First-principles data

1. Zr2V2Ru (space group I4/mmm): DFT-r2SCAN Zr 4d electron count per atom (filled states) 3.1, centroid of the occupied Zr 4d PDOS (E_F = 0) -2.23 eV, V 3d electron count per atom (filled states) 3.9, centroid of the occupied V 3d PDOS (E_F = 0) -1.46 eV, Ru 4d electron count per atom (filled states) 7.4, centroid of the occupied Ru 4d PDOS (E_F = 0) -2.66 eV
2. Ag7Zn3Ga2 (space group Fmmm): DFT-r2SCAN Ag 4d electron count per atom (filled states) 9.8, centroid of the occupied Ag 4d PDOS (E_F = 0) -5.29 eV, Zn 3d electron count per atom (filled states) 10, centroid of the occupied Zn 3d PDOS (E_F = 0) -7.84 eV, Ga 4s electron count per atom (filled states) 1.5, centroid of the occupied Ga 4s PDOS (E_F = 0) -6.56 eV
3. Pd3ZnSb (space group P21/m): DFT-r2SCAN Sb 5p electron count per atom (filled states) 3.4, centroid of the occupied Sb 5p PDOS (E_F = 0) -4.49 eV
4. YPt2Ga2 (space group P4/nmm): DFT-r2SCAN Y 4d electron count per atom (filled states) 1.9, centroid of the occupied Y 4d PDOS (E_F = 0) -2.79 eV, Pt 5d electron count per atom (filled states) 8.9, centroid of the occupied Pt 5d PDOS (E_F = 0) -3.81 eV, Ga 4s electron count per atom (filled states) 1.1, centroid of the occupied Ga 4s PDOS (E_F = 0) -7.16 eV
5. SmMn(SeO3)2Cl (space group P-1): r2SCAN+U Cl 3p electron count per atom (filled states) 5.6, centroid of the occupied Cl 3p PDOS (E_VBM = 0) -2.30 eV, O 2p electron count per atom (filled states) 4.9, centroid of the occupied O 2p PDOS (E_VBM = 0) -3.38 eV
6. Ce3ONSe2 (space group C2/m): DFT-r2SCAN Ce 5d electron count per atom (filled states) 1.4, centroid of the occupied Ce 5d PDOS (E_VBM = 0) -3.99 eV, Ce 4f electron count per atom (filled states) 1.2, centroid of the occupied Ce 4f PDOS (E_VBM = 0) -0.63 eV, O 2p electron count per atom (filled states) 4.7, centroid of the occupied O 2p PDOS (E_VBM = 0) -4.87 eV
7. CuNiTe4 (space group C2/m): DFT-r2SCAN Cu 3d electron count per atom (filled states) 9.7, centroid of the occupied Cu 3d PDOS (E_F = 0) -3.35 eV, Ni 3d electron count per atom (filled states) 8.8, centroid of the occupied Ni 3d PDOS (E_F = 0) -2.45 eV, Te 5s electron count per atom (filled states) 1.9, centroid of the occupied Te 5s PDOS (E_F = 0) -11.67 eV
8. CaMgIn2Cl6 (space group R-3): r2SCAN+rVV10 In 5s electron count per atom (filled states) 2.0, centroid of the occupied In 5s PDOS (E_VBM = 0) -1.73 eV, In 5p electron count per atom (filled states) 0.7, Cl 3p electron count per atom (filled states) 5.7, centroid of the occupied Cl 3p PDOS (E_VBM = 0) -2.45 eV
9. Sr2AgFe2N3 (space group C2/c): DFT-r2SCAN Ag 4d electron count per atom (filled states) 9.7, centroid of the occupied Ag 4d PDOS (E_VBM = 0) -5.47 eV, Fe 3d electron count per atom (filled states) 6.4, centroid of the occupied Fe 3d PDOS (E_VBM = 0) -3.16 eV, N 2p electron count per atom (filled states) 4.5, centroid of the occupied N 2p PDOS (E_VBM = 0) -3.57 eV
10. CsAl3(Se2O5)3(SeO3)2 (space group P-62c): DFT-r2SCAN Cs 5p electron count per atom (filled states) 6.0, centroid of the occupied Cs 5p PDOS (E_VBM = 0) -6.03 eV, Al 3p electron count per atom (filled states) 0.7, centroid of the occupied Al 3p PDOS (E_VBM = 0) -4.99 eV, Se 4p electron count per atom (filled states) 2.1, centroid of the occupied Se 4p PDOS (E_VBM = 0) -5.07 eV
11. LaYInAl (space group P4mm): DFT-r2SCAN In 5s electron count per atom (filled states) 1.2, centroid of the occupied In 5s PDOS (E_F = 0) -5.66 eV, In 5p electron count per atom (filled states) 2.1, centroid of the occupied In 5p PDOS (E_F = 0) -1.91 eV, Al 3p electron count per atom (filled states) 2.0, centroid of the occupied Al 3p PDOS (E_F = 0) -1.85 eV
12. Ba4AgBi (space group C2/c): DFT-r2SCAN Bi 6p electron count per atom (filled states) 4.9, centroid of the occupied Bi 6p PDOS (E_F = 0) -2.11 eV